Simulation summary

Q: What does VASP (PBEsol) give for hydrogen dissolved in Rh alloyed with 2000 ppm Ir at 150 °C?
A: The migration energy is 0.554 eV, the binding energy of the trap is -0.00733 eV, the apparent diffusivity (log10 of the value in m²/s) is -12.91 and the log10 of the apparent Sieverts' law constant in mol/(m³ Pa^0.5) is -1.33.

Task: estimate the DFT-PBE result for H in Cu with 10 ppm Ti at 260 °C.
Answer: migration energy 0.355 eV and binding energy of the trap 0.177 eV

Task: estimate the VASP (PBEsol) result for H in W (8 ppm vacancies, 500°C).
Answer: migration energy 0.151 eV, binding energy of the trap 1.34 eV, apparent diffusivity (log10 of the value in m²/s) -12.33 and log10 of the apparent Sieverts' law constant in mol/(m³ Pa^0.5) -1.64

Task: estimate the DFT code (LDA) result for H in Al (100 ppm vacancies, 260°C).
Answer: migration energy 0.164 eV, binding energy of the trap 0.338 eV, apparent diffusivity (log10 of the value in m²/s) -8.344 and log10 of the permeability in mol m⁻¹ s⁻¹ Pa^(−1/2) -13.19

Q: What does VASP (PBEsol) give for H in Sc-doped Mo (10 ppm Sc, 250 °C, +0.8 GPa) (remark: positive pressure is hydrostatic tension)?
A: The migration energy is 0.112 eV and the binding energy of the trap is 0.277 eV.